formula, symmetry, system, method, result, experimental value
Rh2Ir, I41/amd, -, r²SCAN, magnetic moment 0.00 μB per atom, -
KIO3, R3c, -, G0W0 with spin-orbit coupling, theoretical band gap 5.05 eV, "KIO3 (P1): optical gap = 4.02 eV (single crystal, 298 K, optical absorption edge)"
V2Be3Si, R-3m, -, r²SCAN, formation energy -0.46 eV per atom, -
tetragonal CaPdSi3, "I4mm, No. 107", (100) surface plane, GGA-PBEsol, surface energy 1.00 J/m², -